Simulation summary

With HSE06, we obtain for a two-dimensional crystal of Sn$_3$S$_2$Se$_4$ a CBM depth below vacuum of 4.88 eV.